rhombohedral Sb8Te3 [R-3m, rhombohedral]; DFT (PBE); V/N: 32.6 A^3/atom